Relaxed structures from a DFT study of an O vacancy near the interface of HfO2/SiO2 on Si(001) (model 2)

They can include metastable forms and reference structures, such as a clean host or a free molecule. Learned potentials proposed many of the starting structures, and made any amorphous part.

A periodic cell (H4Hf33O129Si122), relaxed in HSE06:
288
Lattice="10.8885 0 0 0 10.8885 0 -0.2638 -0.329 39.0348" pbc="T T T"
O 7.956 7.972 0.209
O 2.733 8.072 0.288
O 2.677 2.569 0.378
Si 1.645 6.896 0.615
Si 9.021 9.165 0.567
Si 1.587 1.416 0.748
Si 7.364 1.622 0.657
Si 8.976 3.429 0.746
Si 6.84 6.87 0.678
Si 3.753 3.709 0.81
Si 3.844 9.185 0.755
Si 10.772 8.018 1.752
Si 5.469 2.516 1.863
Si 8.026 5.232 1.919
Si 10.777 2.519 1.968
Si 2.618 5.306 2.075
Si 5.37 8.021 2.084
Si 2.675 10.721 2.055
Si 8.094 10.747 2.051
Si 9.461 6.628 3.208
Si 4.098 1.198 3.319
Si 1.209 3.932 3.348
Si 6.697 3.908 3.329
Si 1.218 9.331 3.271
Si 9.523 1.135 3.394
Si 4.024 6.62 3.408
Si 6.699 9.422 3.403
Si 2.666 2.565 4.636
Si 8.113 7.991 4.631
Si 8.1 2.541 4.66
Si 5.364 5.239 4.731
Si 10.761 5.301 4.681
Si 2.604 7.998 4.663
Si 10.842 10.665 4.734
Si 5.349 10.742 4.765
Si 1.329 1.181 6.018
Si 9.428 3.913 6.038
Si 1.265 6.635 6.033
Si 6.747 6.632 6.018
Si 6.745 1.21 6.061
Si 3.988 3.899 6.069
Si 3.961 9.349 6.05
Si 9.447 9.325 6.058
Si 10.829 2.541 7.357
Si 5.381 2.557 7.417
Si 2.624 5.28 7.398
Si 8.078 5.273 7.398
Si 5.353 7.976 7.37
Si 10.81 7.974 7.412
Si 2.635 10.715 7.419
Si 8.084 10.709 7.399
Si 4.021 1.178 8.746
Si 9.46 1.193 8.732
Si 1.274 3.905 8.742
Si 6.715 9.328 8.735
Si 6.732 3.93 8.783
Si 3.993 6.634 8.763
Si 9.441 6.617 8.758
Si 1.27 9.345 8.771
Si 2.664 2.554 10.074
Si 8.141 2.579 10.114
Si 10.784 5.245 10.103
Si 5.352 5.279 10.13
Si 2.64 8 10.141
Si 8.076 7.974 10.106
Si 5.364 10.688 10.086
Si 10.758 10.682 10.1
Si 1.267 1.177 11.354
Si 6.766 1.163 11.377
Si 1.23 6.612 11.448
Si 4.015 3.889 11.476
Si 6.729 6.629 11.49
Si 9.399 9.328 11.5
Si 4.023 9.366 11.498
Si 9.476 3.932 11.554
Si 5.446 2.486 12.748
Si 2.587 10.763 12.747
Si 0.023 2.508 12.799
Si 2.602 5.261 12.778
Si 10.741 7.933 12.846
Si 8.035 10.732 12.829
Si 8.047 5.282 12.914
Si 5.421 8.024 12.86
Si 3.972 1.239 14.073
Si 9.493 1.172 14.105
Si 4.002 6.614 14.082
Si 1.262 9.35 14.078
Si 1.372 3.84 14.221
Si 6.728 3.798 14.228
Si 9.341 6.68 14.342
Si 6.667 9.468 14.308
Si 4.957 4.881 15.297
Si 3.392 3.102 15.407
Si 10.533 4.919 15.362
Si 2.805 8.159 15.353
Si 10.653 10.526 15.422
Si 8.379 2.645 15.533
Si 4.877 10.527 15.521
Si 8.284 8.452 15.684
O 9.418 3.851 15.888
O 3.871 9.284 15.882
O 9.535 9.455 15.992
H 0.414 0.27 16.603
O 2.076 7.463 16.629
H 5.258 5.231 16.714
O 0.431 5.339 16.701
O 8.062 1.876 16.936
O 5.064 0.384 16.967
O 3.806 2.694 16.973
O 7.575 8.312 17.175
Si 1.181 6.469 17.511
Si 4.655 1.665 17.887
O 0.014 7.344 18.202
Si 7.616 1.44 18.434
O 2.125 5.613 18.516
O 7.583 10.69 18.508
O 6.09 2.042 18.582
Si 7.574 9.08 18.609
O 3.902 7.386 19.046
O 3.593 1.463 19.122
O 8.869 8.56 19.449
O 4.129 9.928 19.374
O 8.655 2.008 19.545
O 6.308 8.528 19.491
Si 10.34 7.879 19.601
Si 3.071 6.15 19.692
Si 4.73 8.515 19.846
Si 3.633 0.306 20.218
O 4.174 5.126 20.239
O 0.562 8.759 20.301
O 10.482 3.763 20.592
O 9.965 6.581 20.56
Si 9.655 2.361 20.809
O 6.774 5.769 20.758
O 2.23 -0.137 20.946
O 2.02 6.532 20.896
O 10.736 1.113 20.995
Si 5.415 5.074 21.273
O 4.601 0.665 21.442
O 4.203 8.331 21.387
O 5.579 3.527 21.671
Hf 8.247 6.703 21.668
Hf 1.966 8.472 21.707
Hf 0.237 5.224 21.832
O 6.981 10.472 21.84
Si 1.02 0.512 21.92
O 8.791 2.403 22.187
O 9.064 8.67 22.332
Si 5.62 0.175 22.559
O 6.777 7.905 22.605
O 0.695 9.984 22.696
O 9.167 5.424 22.762
O 5.062 5.703 22.789
Si 7.624 9.304 22.764
O 1.652 1.56 22.929
O 0.568 7.304 22.97
O -0.014 3.735 23.116
O 2.03 4.992 23.16
O 5.968 1.436 23.536
O 2.884 8.139 23.513
Hf 5.383 3.569 23.606
Hf 4.893 7.723 23.623
O 5.216 9.883 23.605
Hf 9.101 3.308 23.924
Hf 10.425 8.798 24.03
Hf 1.61 3.152 24.143
O 3.686 2.832 24.347
O 7.179 3.951 24.267
O 7.866 9.889 24.252
Hf 1.966 6.525 24.492
O 8.975 7.672 24.947
O -0.132 2.392 25.215
O 3.819 6.555 25.196
Hf 6.659 0.452 25.31
O 8.267 1.858 25.276
O 6.134 7.529 25.256
O 0.012 10.207 25.431
O 0.673 5.233 25.459
O 0.661 7.803 25.609
O 5.242 4.409 25.892
O 9.097 4.482 25.861
O 2.034 3.304 26.159
Hf 9.96 6.334 26.153
Hf 9.812 0.819 26.309
O 5.848 2.003 26.27
Hf 7.541 8.599 26.347
Hf 3.933 2.79 26.446
Hf 7.189 3.65 26.413
O 5.662 10.082 26.447
O 8.193 10.533 26.608
Hf 5.196 6.346 26.768
Hf 0.213 3.693 27.041
O 3.075 8.84 27.229
Hf 1.163 9.374 27.19
O 3.357 1.03 27.308
O 8.991 7.625 27.45
O 6.929 5.324 27.507
O 9.75 2.31 27.686
O 6.311 7.841 27.787
O 0.085 0.057 27.892
O 10.513 5.468 27.938
Hf 4.479 10.176 28.152
O 7.317 2.918 28.334
O 3.872 3.566 28.334
O 3.86 6.252 28.265
O 0.743 7.916 28.465
O 1.113 2.756 28.567
O 6.466 10.194 29.074
Hf 2.921 1.96 29.206
O 2.299 9.994 29.24
Hf 9.831 7.072 29.311
Hf 2.718 7.752 29.299
O 4.625 0.898 29.461
Hf 10.538 1.39 29.464
Hf 7.263 4.65 29.503
Hf 6.631 1.363 29.556
O 4.481 8.643 29.624
O 8.626 0.809 29.657
Hf 6.452 8.21 29.817
Hf 4.183 4.839 30.01
O 5.978 6.1 29.97
O 8.58 8.484 30.068
O 5.699 3.284 30.245
O 1.544 1.262 30.504
O 2.746 6.077 30.544
O 2.925 3.324 30.828
O 10.509 10.535 30.828
O -0.208 6.347 30.942
O 10.512 2.837 31.072
O 1.758 8.228 31.117
Hf 1.634 10.202 31.215
O 7.88 3.878 31.313
Hf 8.527 10.364 31.255
O 7.015 1.181 31.498
Hf 9.696 4.693 31.629
O 6.793 9.209 31.663
Hf 1.408 2.737 32.037
O 4.977 4.824 32.13
O 3.383 10.395 32.09
Hf 6.131 2.928 32.29
Hf 1.546 6.512 32.256
O 0.819 4.581 32.514
O 5.33 7.503 32.665
O 4.663 1.682 32.835
O 1.159 0.767 32.935
Si 6.189 8.796 33.124
Si 4.739 6.065 33.18
O 8.855 10.384 33.231
Si 4.209 0.203 33.274
O 9.012 5.355 33.336
O 3.165 6.252 33.374
O 0.534 7.538 33.602
O 5.364 10.045 33.733
O 6.557 3.366 34.157
O 7.403 8.469 34.154
Si 1.7 0.952 34.45
O 1.592 2.641 34.413
O 5.607 5.797 34.504
O 3.199 0.411 34.568
Si 8.555 9.56 34.592
Si 9.235 5.144 34.907
O 10.189 3.823 35.074
Si 0.016 7.634 35.108
Si 6.383 4.564 35.203
O 9.919 8.917 35.206
Si 0.807 3.574 35.568
O 10.004 6.377 35.58
O 0.797 0.404 35.657
O 7.858 4.973 35.721
O 1.632 4.913 35.795
O 7.919 10.406 35.837
O 1.321 7.549 36.109
O 5.459 4.263 36.493
Si 1.925 6.186 36.767
O 0.756 2.659 36.896
Si 0.262 1.118 37.02
O 3.54 6.194 36.964
O 9.553 1.063 37.119
Si 8.367 -0.026 37.314
Si 4.679 5.187 37.556
O 7.144 0.678 38.137
O 1.14 5.905 38.172
O 8.991 9.633 38.191
O 0.883 0.443 38.341
H 9.083 3.483 38.394
O 5.764 6.047 38.391
O 3.943 4.115 38.488
H 4.204 9.449 38.579

A periodic cell (H4Hf33O129Si122), relaxed in HSE06:
288
Lattice="10.8885 0 0 0 10.8885 0 -0.2638 -0.329 39.0348" pbc="T T T"
O 7.902 7.931 0.226
O 2.66 8.044 0.301
O 2.636 2.529 0.402
Si 1.579 6.864 0.638
Si 8.963 9.124 0.597
Si 7.304 1.59 0.685
Si 6.776 6.833 0.683
Si 1.553 1.379 0.801
Si 8.923 3.397 0.759
Si 3.705 3.683 0.823
Si 3.779 9.151 0.767
Si 10.717 7.987 1.779
Si 5.418 2.493 1.885
Si 7.971 5.2 1.928
Si 10.728 2.493 1.986
Si 2.568 5.278 2.089
Si 5.314 7.99 2.09
Si 2.638 10.684 2.096
Si 8.043 10.716 2.074
Si 9.406 6.595 3.224
Si 4.059 1.171 3.344
Si 6.651 3.881 3.347
Si 1.169 9.298 3.295
Si 9.477 1.106 3.41
Si 1.162 3.904 3.364
Si 3.976 6.59 3.42
Si 6.646 9.388 3.416
Si 8.065 7.963 4.644
Si 2.622 2.54 4.651
Si 8.058 2.515 4.674
Si 5.32 5.215 4.745
Si 10.716 5.274 4.694
Si 2.561 7.969 4.679
Si 10.799 10.64 4.75
Si 5.311 10.714 4.784
Si 1.289 1.156 6.031
Si 9.388 3.887 6.05
Si 1.223 6.607 6.046
Si 6.705 6.606 6.031
Si 6.708 1.183 6.076
Si 3.947 3.875 6.081
Si 3.92 9.323 6.063
Si 9.404 9.298 6.069
Si 5.344 2.534 7.425
Si 10.793 2.519 7.367
Si 8.041 5.25 7.407
Si 2.586 5.257 7.408
Si 5.316 7.953 7.381
Si 10.772 7.952 7.421
Si 2.599 10.693 7.429
Si 8.049 10.686 7.41
Si 9.427 1.17 8.739
Si 6.681 9.305 8.744
Si 3.987 1.157 8.753
Si 1.24 3.881 8.752
Si 6.698 3.907 8.79
Si 3.958 6.611 8.771
Si 9.406 6.594 8.765
Si 1.234 9.322 8.778
Si 2.635 2.535 10.081
Si 8.112 2.56 10.118
Si 10.753 5.227 10.108
Si 5.321 5.259 10.134
Si 2.61 7.98 10.146
Si 8.047 7.954 10.112
Si 5.335 10.67 10.09
Si 10.728 10.663 10.105
Si 6.739 1.144 11.378
Si 1.239 1.158 11.358
Si 3.988 3.871 11.481
Si 1.202 6.594 11.451
Si 6.701 6.607 11.491
Si 3.994 9.348 11.499
Si 9.373 9.309 11.503
Si 9.448 3.913 11.557
Si 5.424 2.47 12.749
Si 2.562 10.746 12.748
Si 0 2.494 12.801
Si 2.578 5.247 12.78
Si 10.719 7.919 12.848
Si 8.012 10.716 12.828
Si 8.022 5.264 12.915
Si 5.399 8.009 12.855
Si 3.949 1.222 14.069
Si 9.471 1.157 14.102
Si 3.98 6.605 14.077
Si 1.243 9.334 14.081
Si 1.352 3.825 14.221
Si 6.707 3.78 14.23
Si 9.319 6.666 14.337
Si 6.648 9.449 14.302
Si 4.939 4.876 15.288
Si 3.382 3.094 15.394
Si 10.514 4.909 15.355
Si 2.79 8.148 15.357
Si 10.635 10.514 15.419
Si 8.364 2.631 15.533
Si 4.865 10.513 15.511
Si 8.269 8.436 15.676
O 9.397 3.843 15.876
O 3.855 9.276 15.885
O 9.519 9.44 15.982
H 0.392 0.26 16.6
O 2.064 7.441 16.628
H 5.235 5.225 16.706
O 0.405 5.329 16.695
O 5.084 0.381 16.946
O 8.075 1.865 16.942
O 3.833 2.697 16.951
O 7.568 8.296 17.166
Si 1.168 6.447 17.511
Si 4.675 1.663 17.865
O 0.009 7.33 18.203
Si 7.631 1.427 18.439
O 2.112 5.572 18.5
O 7.6 10.678 18.502
O 6.104 2.029 18.578
Si 7.566 9.068 18.599
O 3.912 7.323 18.981
O 3.594 1.454 19.079
O 4.026 9.882 19.261
O 6.27 8.542 19.447
O 8.847 8.525 19.451
O 8.671 1.987 19.555
Si 10.332 7.866 19.601
Si 3.08 6.106 19.664
Si 4.686 8.5 19.759
Si 3.626 0.271 20.144
O 4.18 5.09 20.22
O 0.551 8.759 20.29
O 10.489 3.765 20.586
O 9.974 6.562 20.557
Si 9.665 2.366 20.82
O 6.792 5.679 20.78
O 2.245 -0.109 20.938
O 2.029 6.515 20.864
O -0.128 1.136 21.038
O 4.681 0.581 21.308
Si 5.387 5.056 21.306
O 4.166 8.349 21.3
O 5.521 3.499 21.693
Hf 8.253 6.637 21.66
Hf 1.989 8.463 21.665
Hf 0.273 5.219 21.826
O 7.05 10.388 21.769
Si 1.059 0.531 21.942
O 8.787 2.422 22.189
O 9.109 8.637 22.333
Si 5.663 0.061 22.441
O 6.82 7.859 22.577
O 5.023 5.783 22.739
Si 7.663 9.253 22.745
O 0.736 9.986 22.686
O 9.222 5.399 22.77
O 0.592 7.293 22.943
O 1.698 1.552 22.981
O 0.027 3.698 23.098
O 2.016 5.003 23.168
O 6.04 1.323 23.402
O 2.898 8.132 23.463
O 5.202 9.813 23.485
Hf 5.474 3.305 23.612
Hf 4.914 7.706 23.583
Hf 9.135 3.363 23.909
Hf 10.471 8.797 23.98
Hf 1.617 3.16 24.186
O 7.203 4.043 24.183
O 7.846 9.873 24.233
O 3.665 2.996 24.361
Hf 2.012 6.538 24.47
O 9.024 7.647 24.913
O 3.853 6.644 25.206
O 6.181 7.636 25.219
Hf 6.729 0.503 25.291
O 8.308 1.929 25.299
O -0.099 2.429 25.272
O -0.009 10.238 25.394
O 0.749 5.273 25.541
O 0.714 7.842 25.553
O 5.789 2.208 25.78
O 9.162 4.517 25.829
O 5.271 4.558 26.005
O 2.042 3.285 26.241
Hf 10.021 6.371 26.178
Hf 7.214 3.75 26.316
Hf 7.687 8.649 26.276
Hf 9.876 0.87 26.352
Hf 3.983 2.961 26.468
O 5.659 10.308 26.475
O 8.247 10.59 26.584
Hf 5.279 6.498 26.726
Hf 0.237 3.728 27.127
Hf 1.178 9.386 27.066
O 3.103 9.052 27.244
O 3.524 1.213 27.413
O 7.114 5.502 27.353
O 9.205 7.828 27.412
O 6.46 7.996 27.73
O 9.819 2.308 27.786
O 0.217 0.107 27.904
O 10.447 5.49 27.984
O 7.165 2.938 28.131
O 3.944 6.421 28.224
Hf 4.617 10.337 28.277
O 3.917 3.739 28.378
O 0.875 7.961 28.385
O 1.139 2.918 28.764
O 6.583 10.395 29.109
Hf 3.04 2.11 29.233
Hf 7.447 4.909 29.291
Hf 9.916 7.185 29.34
Hf 2.817 7.909 29.266
O 2.589 10.072 29.419
O 4.753 1.108 29.588
Hf 10.648 1.481 29.601
O 4.672 8.69 29.583
Hf 6.75 1.585 29.685
Hf 6.67 8.28 29.753
O 6.049 6.266 29.905
O 8.699 0.982 30.015
Hf 4.34 5.077 29.95
O 8.802 8.656 30.131
O 8.816 3.852 30.217
O 5.972 3.659 30.271
O 2.823 6.193 30.508
O 1.802 1.302 30.605
O -0.207 10.581 30.795
O -0.173 6.184 30.885
O 3.361 3.323 30.983
O 1.628 8.242 31.03
Hf 1.764 10.202 31.259
Hf 8.762 10.331 31.32
O -0.092 2.583 31.411
Hf 10.016 4.456 31.623
O 6.657 1.597 31.658
O 6.901 9.341 31.651
O 4.922 5.11 32.093
Hf 1.79 2.609 32.233
Hf 5.348 2.965 32.2
Hf 1.601 6.537 32.199
O 3.365 9.991 32.384
O 1.128 4.514 32.478
O 5.308 7.733 32.709
O 3.919 1.631 32.862
O 1.243 0.63 33.038
Si 6.223 8.996 33.095
O 8.916 4.868 33.179
Si 4.726 6.298 33.197
O 8.989 10.398 33.297
Si 4.035 0.08 33.443
O 3.153 6.483 33.426
O 0.382 7.386 33.514
O 5.487 10.314 33.727
O 5.963 3.351 34.016
O 7.381 8.57 34.147
O 1.629 2.499 34.547
O 5.615 5.916 34.489
Si 1.652 0.798 34.587
Si 8.58 9.568 34.63
O 3.128 0.19 34.817
Si 9.125 4.851 34.775
Si -0.137 7.45 35.022
O 10.183 3.639 35.074
Si 6.168 4.519 35.091
O 9.856 8.777 35.235
O 9.786 6.192 35.359
O 7.726 4.608 35.523
Si 0.782 3.448 35.639
O 0.651 0.32 35.743
O 1.579 4.802 35.844
O 7.962 10.433 35.864
O 1.135 7.38 36.056
O 5.305 4.298 36.434
Si 1.819 6.107 36.785
O 0.72 2.581 36.994
O 3.429 6.191 36.998
Si 0.193 1.054 37.124
O 9.491 1.066 37.278
Si 8.316 -0.047 37.375
Si 4.587 5.188 37.56
O 7.061 0.627 38.17
O 1.047 5.862 38.202
O 8.932 9.588 38.219
O 0.849 0.359 38.414
H 9.023 3.467 38.411
O 5.7 6.024 38.385
O 3.89 4.091 38.498
H 4.131 9.417 38.587

A periodic cell (H4Hf33O129Si122, charge -1, net moment 1 μB), relaxed in HSE06:
288
Lattice="10.8885 0 0 0 10.8885 0 -0.2638 -0.329 39.0348" pbc="T T T"
O 7.955 7.97 0.213
O 2.737 8.063 0.29
O 2.678 2.566 0.379
Si 1.647 6.894 0.639
Si 9.022 9.159 0.589
Si 7.366 1.618 0.682
Si 6.843 6.867 0.699
Si 1.591 1.415 0.769
Si 8.978 3.423 0.772
Si 3.754 3.703 0.831
Si 3.845 9.177 0.778
Si 10.773 8.014 1.774
Si 5.47 2.512 1.885
Si 8.027 5.229 1.939
Si 10.781 2.513 1.992
Si 2.62 5.301 2.094
Si 5.371 8.015 2.105
Si 2.676 10.716 2.074
Si 8.096 10.741 2.071
Si 9.464 6.622 3.231
Si 4.101 1.191 3.341
Si 1.219 9.327 3.294
Si 9.526 1.128 3.417
Si 1.214 3.926 3.372
Si 6.698 3.904 3.352
Si 4.027 6.614 3.43
Si 6.702 9.415 3.426
Si 8.103 2.536 4.677
Si 2.671 2.56 4.655
Si 10.764 5.295 4.701
Si 2.606 7.994 4.68
Si 8.117 7.986 4.651
Si 5.366 5.234 4.752
Si 5.353 10.736 4.785
Si 10.845 10.66 4.756
Si 1.334 1.178 6.037
Si 6.752 6.627 6.037
Si 6.749 1.206 6.08
Si 3.992 3.893 6.09
Si 9.43 3.907 6.057
Si 1.269 6.632 6.051
Si 3.962 9.344 6.069
Si 9.45 9.318 6.079
Si 10.833 2.538 7.367
Si 5.385 2.552 7.429
Si 2.627 5.275 7.408
Si 8.081 5.267 7.41
Si 5.355 7.97 7.38
Si 10.814 7.969 7.425
Si 2.64 10.71 7.431
Si 8.087 10.704 7.409
Si 9.465 1.188 8.74
Si 6.719 9.32 8.743
Si 4.026 1.173 8.757
Si 1.279 3.9 8.754
Si 6.738 3.923 8.795
Si 3.995 6.629 8.773
Si 9.446 6.611 8.767
Si 1.276 9.338 8.782
Si 2.672 2.552 10.071
Si 8.151 2.575 10.112
Si 10.788 5.24 10.102
Si 5.351 5.27 10.128
Si 2.648 7.997 10.139
Si 8.082 7.969 10.1
Si 5.369 10.68 10.082
Si 10.762 10.675 10.098
Si 1.272 1.176 11.348
Si 6.774 1.156 11.367
Si 1.233 6.612 11.442
Si 4.018 3.881 11.479
Si 6.735 6.623 11.479
Si 9.401 9.323 11.496
Si 4.028 9.363 11.496
Si 9.482 3.929 11.554
Si 5.453 2.477 12.728
Si 2.591 10.759 12.731
Si 0.032 2.508 12.786
Si 2.603 5.254 12.759
Si 10.742 7.93 12.828
Si 5.429 8.02 12.838
Si 8.041 10.726 12.812
Si 8.05 5.276 12.895
Si 3.979 1.233 14.056
Si 9.501 1.166 14.086
Si 4.01 6.608 14.054
Si 1.265 9.343 14.061
Si 1.385 3.835 14.211
Si 6.737 3.787 14.209
Si 9.345 6.672 14.322
Si 6.674 9.46 14.291
Si 4.965 4.877 15.269
Si 10.533 4.91 15.342
Si 2.82 8.155 15.318
Si 3.405 3.099 15.377
Si 10.656 10.518 15.401
Si 8.389 2.639 15.508
Si 4.883 10.516 15.496
Si 8.295 8.446 15.659
O 9.428 3.838 15.89
O 3.876 9.278 15.879
O 9.538 9.455 15.997
H 0.418 0.263 16.584
O 2.11 7.442 16.607
H 5.272 5.232 16.686
O 0.396 5.356 16.703
O 8.072 1.871 16.925
O 5.079 0.367 16.957
O 3.817 2.688 16.957
O 7.593 8.303 17.171
Si 1.183 6.48 17.477
Si 4.665 1.655 17.856
O 0.044 7.403 18.17
Si 7.623 1.435 18.412
O 2.097 5.623 18.519
O 7.616 10.684 18.518
O 6.096 2.024 18.577
Si 7.58 9.074 18.592
O 3.604 1.456 19.105
O 3.918 7.365 19.052
O 4.107 9.909 19.373
O 8.652 2.013 19.541
O 6.311 8.539 19.49
O 8.849 8.514 19.476
Si 10.359 7.89 19.574
Si 3.059 6.143 19.683
Si 4.735 8.508 19.84
Si 3.638 0.306 20.2
O 4.14 5.102 20.246
O 0.554 8.778 20.308
O 10.004 6.574 20.515
O 10.499 3.742 20.612
O 6.742 5.787 20.721
Si 9.656 2.345 20.797
O 2.022 6.547 20.897
O 2.239 -0.127 20.951
O 10.729 1.09 20.975
Si 5.401 5.074 21.255
O 4.61 0.66 21.427
O 4.214 8.331 21.389
Hf 8.24 6.748 21.563
O 5.589 3.533 21.668
Hf 1.974 8.48 21.694
Hf 0.217 5.239 21.814
Si 1.017 0.515 21.909
O 6.996 10.49 21.854
O 8.81 2.384 22.189
O 9.069 8.689 22.335
Si 5.623 0.185 22.553
O 6.78 7.913 22.582
O 9.129 5.472 22.677
O 0.706 9.993 22.703
O 5.056 5.704 22.778
Si 7.625 9.309 22.768
O 1.618 1.593 22.91
O 0.57 7.31 22.968
O -0.049 3.811 23.168
O 2.031 4.994 23.156
O 5.954 1.447 23.538
O 2.887 8.145 23.506
Hf 5.371 3.588 23.599
Hf 4.895 7.728 23.603
O 5.218 9.894 23.604
Hf 9.077 3.293 23.922
Hf 10.429 8.796 24.017
Hf 1.591 3.167 24.14
O 3.675 2.849 24.344
O 7.169 3.955 24.269
O 7.85 9.877 24.267
Hf 1.968 6.528 24.481
O 8.983 7.67 24.947
O -0.15 2.385 25.21
O 3.821 6.558 25.188
O 6.134 7.534 25.245
Hf 6.634 0.448 25.309
O 8.25 1.854 25.28
O -0.003 10.204 25.432
O 0.691 5.238 25.479
O 0.665 7.806 25.606
O 5.235 4.414 25.895
O 9.095 4.485 25.856
O 2.016 3.279 26.158
Hf 9.967 6.335 26.151
Hf 9.798 0.816 26.31
O 5.837 2.005 26.275
Hf 7.55 8.596 26.33
Hf 3.923 2.796 26.442
Hf 7.18 3.651 26.412
O 5.636 10.089 26.447
O 8.175 10.535 26.614
Hf 5.194 6.356 26.761
Hf 0.202 3.689 27.04
O 3.064 8.848 27.23
Hf 1.151 9.371 27.182
O 3.35 1.038 27.313
O 8.996 7.628 27.445
O 6.925 5.328 27.504
O 9.742 2.306 27.687
O 6.318 7.847 27.778
O 0.077 0.055 27.892
O 10.503 5.465 27.941
Hf 4.467 10.187 28.156
O 7.314 2.923 28.334
O 3.859 3.576 28.331
O 3.86 6.263 28.26
O 0.738 7.917 28.464
O 1.102 2.761 28.573
O 6.456 10.203 29.072
Hf 2.915 1.971 29.208
O 2.299 9.998 29.246
Hf 9.826 7.074 29.31
Hf 2.714 7.76 29.298
O 4.618 0.909 29.466
Hf 10.534 1.389 29.467
Hf 7.258 4.657 29.501
Hf 6.627 1.368 29.557
O 4.48 8.646 29.619
O 8.622 0.812 29.66
Hf 6.453 8.22 29.807
Hf 4.179 4.847 30.007
O 5.975 6.108 29.965
O 8.578 8.49 30.062
O 5.693 3.292 30.241
O 1.542 1.266 30.507
O 2.74 6.084 30.539
O 2.92 3.332 30.829
O 10.505 10.54 30.833
O 10.675 6.351 30.942
O 10.507 2.834 31.079
O 1.753 8.233 31.117
Hf 1.632 10.207 31.221
O 7.877 3.88 31.309
Hf 8.523 10.372 31.267
O 7.012 1.187 31.5
Hf 9.693 4.695 31.63
O 6.794 9.211 31.66
Hf 1.405 2.739 32.044
O 4.976 4.833 32.125
O 3.383 10.394 32.092
Hf 6.126 2.939 32.29
Hf 1.542 6.517 32.258
O 0.816 4.586 32.509
O 5.326 7.512 32.666
O 4.658 1.688 32.823
O 1.161 0.769 32.94
Si 6.191 8.802 33.124
Si 4.739 6.072 33.18
O 8.846 10.392 33.239
Si 4.209 0.21 33.272
O 9.008 5.355 33.333
O 3.164 6.255 33.367
O 0.536 7.537 33.606
O 5.369 10.056 33.727
O 6.542 3.373 34.156
O 7.404 8.473 34.152
O 1.589 2.648 34.412
Si 1.701 0.959 34.458
O 5.609 5.803 34.5
O 3.204 0.422 34.566
Si 8.552 9.565 34.606
Si 9.232 5.145 34.907
O 10.189 3.827 35.066
Si 0.018 7.635 35.116
Si 6.374 4.568 35.211
O 9.923 8.921 35.2
Si 0.804 3.579 35.577
O 9.995 6.383 35.574
O 0.807 0.407 35.666
O 7.854 4.971 35.716
O 1.624 4.919 35.801
O 7.915 10.398 35.852
O 1.32 7.546 36.114
O 5.45 4.27 36.494
Si 1.923 6.186 36.789
O 0.751 2.659 36.896
Si 0.263 1.115 37.035
O 3.539 6.188 36.971
O 9.555 1.052 37.11
Si 8.367 -0.033 37.336
Si 4.678 5.186 37.579
O 7.149 0.679 38.15
O 1.135 5.906 38.185
O 8.995 9.626 38.202
O 0.886 0.446 38.352
H 9.084 3.47 38.416
O 5.77 6.043 38.401
O 3.943 4.106 38.498
H 4.204 9.441 38.599
